A Ga atom (bonded to 4 O; 3.09 Å from the defect) at interstitial H (charge -1; as H on metal; nearest metals Zn at 1.6 Å, In at 2.6 Å, Zn at 2.7 Å, Ga at 3.1 Å and Zn at 3.1 Å) in a-InGaZnO (In:Ga:Zn = 5:1:6) was studied in r2SCAN (remark: such values missed their lab check; a learned potential made the glass; usually not the lowest form at this charge; includes a lasting rearrangement of the glass), where its C_Q (e²qQ/h) of ⁷¹Ga equals 6.4 MHz and its EFG tensor asymmetry equals 0.59.
Within transition-state theory with Eckart tunneling on PW6B95-D3(BJ)//ωB97X-D3(BJ), the gas-phase oxidative addition Mo(EtCp)2 + CH3OH → MoH(CH3O)(EtCp)2 (remark: the same calculation in ωB97M-V missed its lab check on rates; needs a change of spin, so may be far slower; another path, which needs no crossing of spins, may set the rate; may be far slower at low pressure) is found to have a singlet-channel log₁₀[k_∞(100 °C)/(cm³ molecule⁻¹ s⁻¹)] of -21.7, a singlet-channel log₁₀[k_∞(200 °C)/(cm³ molecule⁻¹ s⁻¹)] of -20.6, a singlet-channel log₁₀[k_∞(300 °C)/(cm³ molecule⁻¹ s⁻¹)] of -19.7 and a singlet-channel log₁₀[k_∞(400 °C)/(cm³ molecule⁻¹ s⁻¹)] of -19.1.
Within r²SCAN with a full core hole, an O atom (neighbours In at 2.14 Å (which has 6 O), In at 2.15 Å (7 O), In at 2.19 Å (6 O), In at 2.26 Å (5 O)) in amorphous In-Zn oxide (In:Zn = 5:1) (defect-free, quenched sample 6, 1 eV broadening, energy scale calibrated to ZnO's measured peak) (remark: such values missed their lab check; a learned potential made the glass) is found to have an O K-edge absorption onset at a cross section of 0.25 Mb of 531.78 eV, an O K-edge XAS intensity-weighted average energy (IWAE, 528–548 eV) of 538.19 eV, a X-ray absorption peak energy E_p (O K edge, 1st of 2 peaks) of 533.3 eV and an O K-edge XAS peak position (peak 2 of 2) of 537.3 eV.
the dissociation of adsorbed AlH(CH3)2 into adsorbed AlH(CH3) and CH3 on Al-terminated Al3Ta(110) with 7.2 preadsorbed Br atoms per nm² (A = 1.4 nm²) was studied in rev-vdW-DF2 (remark: this method missed its lab check on clean surfaces' barriers; the surface itself rearranges; the layer rearranges into a lower form than its reference; the layer has a lower arrangement that the search missed; counts from the reactant's rearranged layer; the top may be too high, as its layer is in a higher form than the reactant's; may include a further rebuilding of the surface), where its E_a from the adsorbed reactant equals 0.61 eV.